Calculated properties

With VASP (PBE, rigid bands), we obtain for H|Si1Ge2Si1|CH3 at +1.6% strain with 21×10¹² electrons per cm² a Stark shift of the band gap of -22 meV, a gate electrode voltage of 2.70 V and a capacitive equivalent oxide thickness (CET) of 1.80 nm. Calculations on H|Ge1Si1|H at +0.4% strain with 16.5×10¹² holes per cm² with VASP (PBE, rigid bands) yield a Stark shift of the band gap of 29 meV. Calculations on the Br/Si3/CN slab with +2% strain and electron doping of 25×10¹² cm⁻² with VASP (PBE, rigid bands) yield a Stark shift of the band gap of 19 meV. Calculations on H|Si2Ge1|F at −1.7% strain with 15×10¹² electrons per cm² with DFT (r2SCAN) yield a Stark shift of the band gap of -108 meV. Calculations on CH3|Ge3|H with 5×10¹² holes per cm² with VASP (PBE, rigid bands) yield a Stark shift of the band gap of -2 meV, a gate electrode voltage of 0.612 V and a capacitive equivalent oxide thickness (CET) of 1.79 nm. With Quantum ESPRESSO (PBE, charged gate), we obtain for CN|Si1Ge1Si1|H at +1.4% strain with 25×10¹² holes per cm² a Stark shift of the band gap of -2 meV, a gate electrode voltage of -6.12 V and a capacitive equivalent oxide thickness (CET) of 1.78 nm. Calculations on the CN–Ge1Si1Ge2Si1–F layer strained by −3% and carrying 8.3×10¹² excess electrons per cm² with Quantum ESPRESSO (PBE, charged gate) yield a Stark shift of the band gap of -58 meV, a gate electrode voltage of -2.79 V and a capacitive equivalent oxide thickness (CET) of 1.81 nm. Calculations on H|Ge1Si1Ge3|H at +0.35% strain with 15×10¹² electrons per cm² with VASP (PBE, rigid bands) yield a Stark shift of the band gap of -116 meV. With DFT (r2SCAN), we obtain for Br|Si3|H at −1.5% strain with 20×10¹² holes per cm² a Stark shift of the band gap of 28 meV. Calculations on Br|Ge1Si1|CH3 at −1.5% strain with 24×10¹² electrons per cm² with our DFT code (LDA, rigid bands) yield a Stark shift of the band gap of 64 meV, a gate electrode voltage of 1.31 V and a capacitive equivalent oxide thickness (CET) of 1.39 nm. With Quantum ESPRESSO (PBE, charged gate), we obtain for F|Ge2|F with 15×10¹² electrons per cm² a Stark shift of the band gap of -9 meV. With DFT (r2SCAN), we obtain for the H/Si5/H film (ε = +2.1%, p_s = 2.5×10¹³ cm⁻²) a Stark shift of the band gap of -59 meV. Calculations on H|Si4|H at +1.5% strain with 12×10¹² electrons per cm² with VASP (PBE, rigid bands) yield a Stark shift of the band gap of -29 meV, a gate electrode voltage of 1.70 V and a capacitive equivalent oxide thickness (CET) of 1.80 nm. With our DFT code (LDA, charged gate), we obtain for CN|Ge1Si1|H at +2% strain with 20×10¹² electrons per cm² a Stark shift of the band gap of 27 meV. With our DFT code (LDA, charged gate), we obtain for Br|Ge4|Cl at −0.7% strain with 8.5×10¹² holes per cm² a Stark shift of the band gap of -22 meV and a gate electrode voltage of -1.52 V. With VASP (PBE, rigid bands), we obtain for H|Si1Ge2|CH3 at −2.5% strain with 12×10¹² holes per cm² a Stark shift of the band gap of -95 meV, a gate electrode voltage of -0.310 V and a capacitive equivalent oxide thickness (CET) of 1.76 nm. Calculations on hole-doped CH3/Si3Ge2Si1/H (p_s = 8×10¹² cm⁻², ε = +1.5%) with DFT (r2SCAN) yield a Stark shift of the band gap of -190 meV. With VASP (PBE, rigid bands), we obtain for CH3|Si2Ge1|CH3 at −2% strain with 5×10¹² holes per cm² a Stark shift of the band gap of -102 meV, a gate electrode voltage of 0.995 V and a capacitive equivalent oxide thickness (CET) of 1.81 nm. With DFT (r2SCAN), we obtain for CN|Si2Ge2Si2|H at −3% strain with 7×10¹² electrons per cm² a Stark shift of the band gap of -58 meV, a gate electrode voltage of -2.84 V and a capacitive equivalent oxide thickness (CET) of 1.86 nm. Calculations on H/Si3/Br under 1.5% compressive strain with a hole density of 8×10¹² cm⁻² with DFT (r2SCAN) yield a Stark shift of the band gap of -60 meV. Calculations on Br–Si4–H strained by +3% and hole-doped to 1.7×10¹³ cm⁻² with Quantum ESPRESSO (PBE, charged gate) yield a Stark shift of the band gap of 37 meV and a capacitive equivalent oxide thickness (CET) of 1.39 nm. With VASP (PBE, rigid bands), we obtain for H|Si4Ge1Si1|F with 6×10¹² holes per cm² a Stark shift of the band gap of -175 meV. Calculations on NC|Si1Ge2Si1|F at +2% strain with 25×10¹² electrons per cm² with Quantum ESPRESSO (PBE, charged gate) yield a Stark shift of the band gap of -22 meV, a gate electrode voltage of -0.810 V and a capacitive equivalent oxide thickness (CET) of 1.80 nm. Calculations on CN|Si2Ge3Si1|F at +2.5% strain with 18×10¹² electrons per cm² with Quantum ESPRESSO (PBE, charged gate) yield a Stark shift of the band gap of -108 meV, a gate electrode voltage of -1.95 V and a capacitive equivalent oxide thickness (CET) of 1.75 nm. Calculations on Br|Si2|Cl with 12×10¹² electrons per cm² with VASP (PBE, rigid bands) yield a Stark shift of the band gap of 3 meV and a capacitive equivalent oxide thickness (CET) of 1.43 nm. With our DFT code (LDA, charged gate), we obtain for H|Ge2Si1|H at −0.5% strain with 5×10¹² electrons per cm² a Stark shift of the band gap of 23 meV, a gate electrode voltage of 1.18 V and a capacitive equivalent oxide thickness (CET) of 1.94 nm. Calculations on H|Si2|H with 16.3×10¹² electrons per cm² with DFT (r2SCAN) yield a Stark shift of the band gap of -6 meV, a gate electrode voltage of 2.40 V and a capacitive equivalent oxide thickness (CET) of 1.66 nm. Calculations on hole-doped Br/Si5/H (ε = +1.5%, p = 2.4×10¹³ cm⁻²) with our DFT code (LDA, charged gate) yield a Stark shift of the band gap of 20 meV, a gate electrode voltage of -2.57 V and a capacitive equivalent oxide thickness (CET) of 1.37 nm. Calculations on Br|Si3|H at −2.6% strain with 5×10¹² electrons per cm² with DFT (r2SCAN) yield a Stark shift of the band gap of 26 meV. Calculations on an ultrathin Cl–Si3–H layer under 1% compression at an areal hole density of 1.5×10¹³ per cm² with VASP (PBE, rigid bands) yield a Stark shift of the band gap of 20 meV. With DFT (r2SCAN), we obtain for the H/Ge5/H slab at an electron doping level of 5×10¹² cm⁻² a Stark shift of the band gap of -57 meV. With VASP (PBE, rigid bands), we obtain for CN|Si1Ge2|CH3 at −2.5% strain with 12×10¹² electrons per cm² a Stark shift of the band gap of -89 meV, a gate electrode voltage of -1.88 V and a capacitive equivalent oxide thickness (CET) of 1.77 nm.